{"compound": "isolated neutral H–Zr diatomic system", "system": "lowest electronic state found, head-on collision, by centre-of-mass energy", "method": "scalar-relativistic ωB97M-V", "remark": "not checked against measurements", "distance of closest approach (at 1 eV) [Å]": 1.242, "distance of closest approach (at 3 eV) [Å]": 1.148, "distance of closest approach (at 10 eV) [Å]": 0.963, "distance of closest approach (at 30 eV) [Å]": 0.748, "distance of closest approach (at 100 eV) [Å]": 0.519, "distance of closest approach (at 300 eV) [Å]": 0.3304}
{"compound": "the Σ93 (825)[11-2] symmetric tilt grain boundary in fcc Al", "method": "r²SCAN", "remark": "not checked against measurements", "work of separation [J/m²]": 1.62}
{"compound": "reaction TiCl4* + Si* → TiCl3* + SiCl* on Si/Ti-terminated C54-TiSi2(131) (axes a < b < c)", "method": "harmonic transition-state theory on RPBE//rev-vdW-DF2", "remark": "the barrier may be too low, as DFT didn't follow the whole path", "log10 of the forward rate constant in s⁻¹ (200 °C, per site at unit coverages)": 5.1, "log10 of the forward rate constant in s⁻¹ (300 °C, per site at unit coverages)": 6.4, "log10 of the forward rate constant in s⁻¹ (400 °C, per site at unit coverages)": 7.4, "log10 of the backward rate constant in s⁻¹ (300 °C, per site at unit coverages)": 0.9}
{"compound": "AlH3Cl adsorbate on W(110)", "method": "rev-vdW-DF2", "shortest bond from adsorbate Al to surface W [Å]": 2.71, "shortest bond from adsorbate H to surface W [Å]": 1.81, "Al-Cl bond length within the adsorbate [Å]": 2.11, "longest Al-H bond length within the adsorbate [Å]": 1.84}
{"compound": "gaseous MgBr(OH)", "system": "name: bromo(hydroxo)magnesium", "method": "PBE0-D3(BJ)//ωB97X-D3(BJ)", "remark": "not checked against measurements", "vertical ionization energy [eV]": 10.21, "adiabatic ionization energy [eV]": 10.18, "vertical electron affinity [eV]": 0.34, "adiabatic electron affinity [eV]": 0.84, "anion vertical detachment energy [eV]": 1.68}
{"compound": "gas-phase reaction Ti(nBu)Cl3 → TiHCl3 + C4H8", "system": "C4H8: 1-butene", "method": "transition-state theory on ωB97M(2)//PBE0-D3(BJ)", "remark": "not checked against measurements; the saddle lies below the separated products", "log10 of the high-pressure rate constant in s⁻¹ (200 °C)": -1.5, "log10 of the high-pressure rate constant in s⁻¹ (300 °C)": 1.1, "log10 of the high-pressure rate constant in s⁻¹ (400 °C)": 2.9}
{"compound": "beta-Ga2O3", "space_group": "C2/m", "system": "interstitial O, charge +1, spin 1/2, about C1 symmetry, nucleus: Ga with 6 O at 1.90 to 2.03 Å, 2.0 Å from the atom with the most spin", "method": "PBEsol on HSE06 geometries", "remark": "the isotropic part lacks core polarization", "isotropic ⁶⁹Ga hyperfine coupling a [MHz]": -11.1, "axial ⁶⁹Ga hyperfine coupling b (A∥ = a + 2b) [MHz]": 2.49}
{"compound": "gas-phase reaction TaF5 → TaF4 + F", "method": "CCSD(T)//PBE0-D3(BJ)", "bond dissociation enthalpy at 298 K [kJ/mol]": 584.2}
{"compound": "α-cristobalite SiO2 (101) with silanol number αOH = 4.9 nm⁻² (single silanols)", "system": "adsorbed product of the step O-Zr(C5H5)(NMe2)2* + NH3 → O-Zr(C5H5)(NH2)(NMe2)* + HNMe2 (earlier: ZrCp(NMe2)3 binds at O-H and loses NMe2 as HNMe2), coverage 0.61 per nm²", "method": "r²SCAN on r²SCAN+rVV10 geometries", "remark": "the product may have lower forms", "shift of the vacuum level by the adsorbate (relative to the adsorbate-free surface) [eV]": -0.70}
{"compound": "hydrogen-terminated 4H-SiC(0001) with one Si-H bond per top-layer Si atom", "system": "etch step (*C)3SiH + I(g) → (*C)3Si• + HI(g) (I• taking H), 0.98 nm² cell", "method": "r²SCAN+rVV10", "remark": "this method missed its lab check on barriers; no saddle was found; on the hexagonally stacked one of this polytype's two terraces; semilocal DFT tends to lower or remove radicals' barriers", "activation barrier (from the adsorbed state) [eV]": 0.91}
{"compound": "gaseous AlCl2(OSiMe3)⁺", "system": "doublet, cation of: dichloro(trimethylsiloxo)aluminium", "method": "ωB97X-D3(BJ)", "shortest Al-Cl distance (center to ligand) [Å]": 2.041, "longest Al-Cl distance (center to ligand) [Å]": 2.059, "Al-O distance [Å]": 1.709, "Cl-Al-Cl angle [degrees]": 128, "smallest Cl-Al-O angle [degrees]": 113, "largest Cl-Al-O angle [degrees]": 119}
{"compound": "Nb2N", "space_group": "P-31m", "system": "Al migration by the vacancy mechanism, on Nb's site, paired with a vacancy of Nb", "method": "r²SCAN", "Bader charge of Al (in the lowest state) [e]": 1.18, "magnetic moment of Al (in the lowest state) [μB]": 0.0, "relaxation volume (in the lowest state) [Å³]": -6.4, "shortest Al-N distance (in the lowest state) [Å]": 2.16}
{"compound": "aqueous conversion of [Co(HPO4)(H2O)5] (octahedral, quartet, ligand bound by 1 phosphoryl O, protonated at phosphoryl O) to [Co(HPO4)(H2O)4] (square pyramidal, quartet, ligand bound by 1 phosphoryl O, protonated at phosphoryl O)", "system": "balanced by liquid water; ligand, in any protonation state: phosphate", "method": "r²SCAN-D4/SMD//B3LYP-D4 with no outer waters", "remark": "not checked against measurements; a structure keeps a stray imaginary mode", "standard Gibbs energy change at 25 °C [kJ/mol]": 18.8}
{"compound": "CaCu2Si2", "space_group": "I4/mmm", "method": "PBEsol", "remark": "not checked against measurements", "squared Drude plasma energy (along a) [eV²]": 30.3, "squared Drude plasma energy (along c) [eV²]": 43.6}
{"compound": "clean (111) facet of Cu", "system": "reaction [C5H7O2]* + Ta(NMe2)5 → NMe2* + [C5H7O2]Ta(NMe2)4* (Ta(NMe2)5 = pentakis(dimethylamido)tantalum) at a full inhibitor layer of acetylacetone (enol) (bound by Hacac → C5H7O2* + ½ H2; 2.7 per nm²), less one molecule per cell,, 1.48 nm² cell, gas at 10 Pa", "method": "transition-state theory on rev-vdW-DF2//r²SCAN+rVV10", "remark": "not checked against measurements; from a constrained structure, not a true saddle; with estimated vibrations", "log10 of the rate constant of the reaction from the adsorbed state in s⁻¹ (250 °C)": 6.6}
{"compound": "Al0.67Sc0.33N constrained to the flat-layered hexagonal structure and containing 12.5% Zn on a cation basis plus compensating V_N on 4.17% of the N sublattice", "system": "stress-free, one quasi-random Al26Sc16Zn6N46 cell", "method": "LDA", "remark": "not checked against measurements", "lattice constant a [Å]": 3.439, "lattice constant c [Å]": 4.239}